When MnMg₁₄SrO₁₆ in Pmmm is calculated with r2SCAN+U, the volume is 10.1 Å³ per atom.
We ran r2SCAN+rVV10 on K3La2AcSe6 in C2/m and found that its volume is 32.5 Å³ per atom.
We ran r²SCAN on Al₃CuPt₄ in I4/mmm and found that its volume is 14.0 Å³ per atom.
We ran r²SCAN on Ti2Fe2Co2InGa in P-4m2 and found that its volume is 13.4 Å³ per atom.